LDA predicts that NbW2Mo8 (C2/m) has an electronic DOS in a window of about ±0.4 eV centered on the Fermi energy of 0.564 states/eV per atom.
r2SCAN+D3(BJ) gives Bi2InTe4 (R-3m) (R-3m-type order, 40% pairs of dissimilar atoms) an electronic DOS in a window of about ±0.4 eV centered on the Fermi energy of 0.320 states/eV per atom.
r²SCAN gives Bi3CuAuCo (P-3m1) (ε_biax = -1.6% in the (11-20) plane) an electronic DOS in a window of about ±0.4 eV centered on the Fermi energy of 0.595 states/eV per atom, a strain-induced change in total energy of 4.297 meV atom⁻¹ and a mean in-plane normal stress in the tension-positive convention of -1.932 GPa.
LDA gives NiPt5 (P4/mmm) (magnetic moments reversed on every other (110) plane) an electronic DOS in a window of about ±0.4 eV centered on the Fermi energy of 1.566 states/eV per atom and a highest spin magnetic moment among all atomic sites of 0.000 Bohr magnetons.
BEEF-vdW gives Sn2P3O10 (Cm) (keeping the Pb2P3O10 lattice) (remark: doubtful: the average over energy may be far from the value at the Fermi level itself, and can even change the other way) an electronic DOS in a window of about ±0.4 eV centered on the Fermi energy of 0.231 states/eV per atom.
GGA-PBEsol predicts that Cu4AlInS6 (Cm) (+2% uniaxial strain along [001]) has an electronic DOS in a window of about ±0.4 eV centered on the Fermi energy of 0.500 states/eV per atom, a strain-induced change in total energy of 1.789 meV atom⁻¹ and a σ_uniaxial (tensile > 0) of 1.553 GPa.
GGA-PBEsol predicts that VTiO4 (Pmc21) has an electronic DOS in a window of about ±0.4 eV centered on the Fermi energy of 0.240 states/eV per atom, a spin polarisation near the Fermi level of 68.63 % and a highest spin magnetic moment among all atomic sites of 0.954 Bohr magnetons.
HSE gives BiZr6Ti (R-3) an electronic DOS in a window of about ±0.4 eV centered on the Fermi energy of 1.085 states/eV per atom.
WC predicts that TiHf3P4 (P-3m1) has an electronic DOS in a window of about ±0.4 eV centered on the Fermi energy of 0.319 states/eV per atom.
LDA predicts that GaIn2As3 (C2/m) has an electronic DOS in a window of about ±0.4 eV centered on the Fermi energy of 0.332 states/eV per atom.
HSE gives Pt2GeSn (Fdd2) an electronic DOS in a window of about ±0.4 eV centered on the Fermi energy of 0.311 states/eV per atom.
vdW-DF3-opt2 gives Nb6MoPd (Fmmm) an electronic DOS in a window of about ±0.4 eV centered on the Fermi energy of 0.885 states/eV per atom.
LDA (VWN) predicts that Ag2CoSb8 (P-1) (keeping the CoNi2Sb8 lattice) has an electronic DOS in a window of about ±0.4 eV centered on the Fermi energy of 0.443 states/eV per atom.
r2SCAN+SOC gives Ag3Au8 (C2/m) (ε_biax = +1.5% in the (001) plane) (remark: doubtful: the k-mesh, or the interpolation on it, may be too coarse) an electronic DOS in a window of about ±0.4 eV centered on the Fermi energy of 0.264 states/eV per atom.
WC predicts that In5Te6 (C2/m) has an electronic DOS in a window of about ±0.4 eV centered on the Fermi energy of 0.303 states/eV per atom.
r²SCAN gives Ta5NbS8 (Pm) an electronic DOS in a window of about ±0.4 eV centered on the Fermi energy of 0.377 states/eV per atom.
AM05 gives MnCo3Al2 (P-3m1) (+1.5% uniaxial strain along [0001]) an electronic DOS in a window of about ±0.4 eV centered on the Fermi energy of 0.659 states/eV per atom, a spin polarisation near the Fermi level of 52.93 % and a highest spin magnetic moment among all atomic sites of 2.578 Bohr magnetons.
SG4 gives Co4FeCr3 (Fmm2) an electronic DOS in a window of about ±0.4 eV centered on the Fermi energy of 1.069 states/eV per atom.
GGA-PBEsol gives Mn6SSeTe4 (P3m1) an electronic DOS in a window of about ±0.4 eV centered on the Fermi energy of 0.753 states/eV per atom, a spin polarisation near the Fermi level of -70.67 % and a highest spin magnetic moment among all atomic sites of 4.344 Bohr magnetons.
GGA-PBEsol gives Ag3Pd3CaSr2Ba3 (C2) (ε_biax = +1% in the (100) plane) an electronic DOS in a window of about ±0.4 eV centered on the Fermi energy of 0.511 states/eV per atom, a strain-induced change in total energy of 1.192 meV atom⁻¹ and a mean in-plane normal stress in the tension-positive convention of 0.632 GPa.
GGA-PBEsol gives In2Co2Ir2FeMn (P-4m2) (P-4m2-type order, 33% pairs of dissimilar atoms) an electronic DOS in a window of about ±0.4 eV centered on the Fermi energy of 0.580 states/eV per atom, a spin polarisation near the Fermi level of 12.80 %, a highest spin magnetic moment among all atomic sites of 3.024 Bohr magnetons and an energy per atom referenced to the P-4m2-ordered phase with 100% unlike pairs of -25.79 meV atom⁻¹.
r²SCAN gives CrV2CN2 (Fmmm) (+1% biaxial strain in the (001) plane, other dimensions held) (remark: doubtful) an electronic DOS in a window of about ±0.4 eV centered on the Fermi energy of 0.515 states/eV per atom, a highest spin magnetic moment among all atomic sites of 2.011 Bohr magnetons, a strain-induced change in total energy of 3.441 meV atom⁻¹ and a mean in-plane normal stress in the tension-positive convention of 5.782 GPa.
GGA-PBEsol predicts that InNi2Cr (Pm-3m) (keeping the CrNi2Al lattice) has an electronic DOS in a window of about ±0.4 eV centered on the Fermi energy of 0.821 states/eV per atom, a spin polarisation near the Fermi level of 25.73 % and a highest spin magnetic moment among all atomic sites of 2.048 Bohr magnetons.
v2-sregTM gives Cd4Cu2S5O (C2/m) an electronic DOS in a window of about ±0.4 eV centered on the Fermi energy of 0.188 states/eV per atom.